DFT results

| crystal | symmetry | system | method | remark | result |
|---|---|---|---|---|---|
| monoclinic NiMgO₂ | C2/m, no. 12 | +1.5% biaxial strain in the (001) plane, other dimensions held | PBE | doubtful | nearest-neighbor distance averaged over all atoms 2.101 Å; distance from magnesium to the closest atom in its first coordination shell 2.089 Å; maximum first-shell bond length around magnesium 2.147 Å |
| orthorhombic bismuth trifluoride | - | +2% biaxial strain in the (001) plane, other dimensions held | PBEsol | - | nearest-neighbor distance averaged over all atoms 2.327 Å; distance from bismuth to the closest atom in its first coordination shell 2.316 Å; maximum first-shell bond length around bismuth 2.647 Å |
| tetragonal Cu₂GePAs | P4mm, no. 99 | on the lattice of Cu2PbPAs | PBE | - | nearest-neighbor distance averaged over all atoms 2.548 Å; average nearest-neighbor distance at the 5-coordinate Ge site 2.825 Å |
| YSi2NbO8 | I-4 | -3.6% biaxial strain in the (001) plane, other dimensions held | PBE | - | nearest-neighbor distance averaged over all atoms 1.719 Å; distance from oxygen to the closest atom in its first coordination shell 1.643 Å; maximum first-shell bond length around oxygen 1.650 Å |
| hexagonal Sc₂F₃Cl₃ | P-6m2, no. 187 | on the lattice of Lu2F3Cl3 | PBEsol | doubtful | nearest-neighbor distance averaged over all atoms 2.412 Å; average nearest-neighbor distance at the 5-coordinate Sc site 2.456 Å |
| GeO2 | I-4m2 | +2% biaxial strain in the (100) plane, other dimensions held | PBE | - | nearest-neighbor distance averaged over all atoms 1.782 Å; distance from oxygen to the closest atom in its first coordination shell 1.779 Å; maximum first-shell bond length around oxygen 1.788 Å |
| barium monoferrite (Fe₂BaS₄) | - | +2.4% biaxial strain in the (001) plane, other dimensions held | r²SCAN | - | nearest-neighbor distance averaged over all atoms 2.385 Å; distance from barium to the closest atom in its first coordination shell 3.351 Å; maximum first-shell bond length around barium 4.181 Å |
| tetragonal tantalum | P4₂/mnm, no. 136 | -3% uniaxial strain along [001], other dimensions held | PBEsol | - | nearest-neighbor distance averaged over all atoms 2.676 Å; distance from tantalum to the closest atom in its first coordination shell 2.556 Å; maximum first-shell bond length around tantalum 3.308 Å |
| orthorhombic TiGe₂O₆ | C222, no. 21 | on the lattice of SnGe2O6 | LDA | - | nearest-neighbor distance averaged over all atoms 1.747 Å; average nearest-neighbor distance at the 4-coordinate Ti site 1.799 Å |
| delafossite RhCuO₂ | - | +2.25% shear strain between [0001] and [1-100] | PBEsol | - | nearest-neighbor distance averaged over all atoms 1.879 Å; distance from oxygen to the closest atom in its first coordination shell 1.827 Å; maximum first-shell bond length around oxygen 2.036 Å |
| orthorhombic lead titanate | Amm2, no. 38 | +1.5% biaxial strain in the (001) plane, other dimensions held | PBE | - | nearest-neighbor distance averaged over all atoms 1.985 Å; distance from lead to the closest atom in its first coordination shell 2.408 Å; maximum first-shell bond length around lead 2.640 Å |
| cubic lithium chloride | Fm-3m, no. 225 | on the lattice of LiBr | PBEsol | - | nearest-neighbor distance averaged over all atoms 2.705 Å; average nearest-neighbor distance at the 6-coordinate Cl site 2.705 Å |
| Pb2ZnSe3 | P-3m1 | on the lattice of Pb2CdSe3 | PBE | - | nearest-neighbor distance averaged over all atoms 2.980 Å; average nearest-neighbor distance at the 6-coordinate Zn site 2.844 Å |
| 4H-silicon carbide | - | +2.4% uniaxial strain along [1-100], other dimensions held | PBEsol | - | nearest-neighbor distance averaged over all atoms 1.900 Å; distance from carbon to the closest atom in its first coordination shell 1.898 Å; maximum first-shell bond length around carbon 1.918 Å |
| monoclinic SnGaInO₅ | P2/m, no. 10 | -4.5% biaxial strain in the (001) plane, other dimensions held | PBE | - | nearest-neighbor distance averaged over all atoms 1.926 Å; distance from tin to the closest atom in its first coordination shell 1.968 Å; maximum first-shell bond length around tin 2.108 Å |
| Ge2V2Te5 | P-3m1 | +1.5% shear strain between [1-100] and [11-20] | rVV10 | - | nearest-neighbor distance averaged over all atoms 2.860 Å; distance from vanadium to the closest atom in its first coordination shell 2.740 Å; maximum first-shell bond length around vanadium 2.951 Å |